r²SCAN + T-matrix and Boltzmann transport gives the Cr_In defect in indium gallium zinc oxide (R3m) (RTA solution at 300 K, ordered approximant, uncharged defects at 1 x 10^20/cm3, 3 unpaired e⁻ per defect) (remark: this method missed its lab check; leaves out scattering by the defect's spin or reorientation; the real, disordered material conducts heat much less well) a Λph at 50% cumulative κph of 170 nm.